{"compound": "Cd2AlO4", "space_group": "Fd-3m", "method": "HSEsol", "calculated bandgap [eV]": 0.0}
{"compound": "Na2SnWO6", "space_group": "R-3", "system": "+1.5% biaxial strain in the (0001) plane", "method": "DFT-PBE", "calculated bandgap [eV]": 2.7}
{"compound": "W3MoS6Se2", "space_group": "P3m1", "system": "uniaxially strained by -1.5% along [11-20]", "method": "rSCAN", "calculated bandgap [eV]": 0.9}
{"compound": "In2GeSnO7", "space_group": "Cm", "method": "HSE06@PBE", "calculated bandgap [eV]": 3.3}